Computed values

## Co₂PdSi₆ (space group P3̄m1, #164)
DFT (PBEsol) results
mass per unit volume: 5.333 g/cm^3
average nearest-neighbour interatomic distance: 2.296 Å
unit-cell edge length a: 3.783 Å
lattice constant c: 9.871 Å
average of the 8 shortest interatomic distances from the Pd site: 2.493 Å

## CdZnSn2O6 (space group R3)
hybrid DFT (HSE06) results
calculated Eg (direct): 2.794 eV